Formula  Case  Method  Remark  Result
amorphous SiO₂ slab bearing 4.1 OH per square nanometer of surface  gain peak (mostly the Si-O stretch of OH bonded to Si; the lower in wavenumber of 2 such) in the infrared difference spectrum (after less before, reacting groups only, field normal to the surface, 20 cm-1 line width) of the step O-SiHCl2* + H2O → O-SiHCl(OH)* + HCl (earlier: SiHCl3 binds at O-H and loses Cl as HCl), in-plane cell area of 1.5 nm²  r2SCAN+rVV10  such values missed their lab check in r2SCAN+rVV10; one small patch, and a learned potential made the glass; the product may have lower forms  ν̃_harm 972 1/cm
(0001) surface of β-Si₃N₄ bearing 6.0 NH₂ and 6.0 NH per square nanometer  band of the symmetric Si-H stretch of SiH2 bonded to I and N (one mode per cell) at the reacting site after the step N-H* + SiH2I2 → N-SiH2I* + HI, in-plane cell area of 1.5 nm²  r2SCAN+rVV10  such values missed their lab check in r2SCAN+rVV10; the product may have lower forms  ν̃_harm 2222 1/cm; Morse-estimated fundamental ν01 2144 1/cm; harmonic vibrational frequency upon H-to-D isotopic substitution 1590 1/cm